Calculated properties

KZnSb (P63/mmc, #194) by r²SCAN+rVV10 => density 4.12 g/cm³, energy above competing phases -99 meV/atom, cohesive energy 2.30 eV/atom
Sc6O5 (C2/m) by r2SCAN => calculated band gap 0.00 eV
Ag8PdGa7O16 (C2/m, #12) by r2SCAN => volume 12.2 Å³/atom
ReGe53 (F-43m) by r2SCAN => shear modulus 51 GPa, Young's modulus 123 GPa
Mg2In (10-10) surface (P-62m, #189) by r2SCAN => work function 3.93 eV
Ca3Ag2Sn (P-3m1) by r2SCAN => bulk modulus 42 GPa
ordered AlSb0.5P0.5 (I-42d, #122) by HSE06+D3 => calculated least direct gap 1.74 eV, calculated band gap with spin-orbit coupling 1.64 eV, density 3.64 g/cm³, energy above competing phases 32 meV/atom
HfZr2Bi3 (Cmcm, #63) by r2SCAN => magnetic moment 0.00 μB/atom
PbZrO4 (P21212, #18) by r2SCAN => calculated least direct gap 1.86 eV
La2Th2Ir6O19 (C2, #5) by r2SCAN => bulk modulus 148 GPa
Ca3YPt4 (I4/mmm, #139) by r2SCAN => density 9.83 g/cm³, energy above competing phases 30 meV/atom, cohesive energy 5.18 eV/atom, states at Fermi level 0.31 per eV per atom
Ca2MnSi2O7 (P-421m, #113), ion: Cu, by: interstitial, directions: 1 by r²SCAN (on a learned potential's structures, which DFT didn't relax again where its forces were small, with any size correction from that potential's own relaxations) (remark: here with no correction for the supercell's size) => migration barrier for interstitial Cu along the easiest path 0.873 eV
CdAlSbS (Cc, #9) by r²SCAN+rVV10 => magnetic moment 0.00 μB/atom
NaLaMgWO6 (C2/m, #12) by HSE06 => calculated band gap 4.68 eV
Ta2VIr (331) surface (Fm-3m, #225) by r2SCAN => surface energy 3.02 J/m2
Cu8Sn3AsS12 (P1, #1) by B3LYP => calculated band gap 0.00 eV